Computed values

r²SCAN run on TiNbSi4 in P21/m, No. 11, cell parameters taken from TiVSi4 finished: density of states within about 0.4 eV of the Fermi level = 0.351 states/eV per atom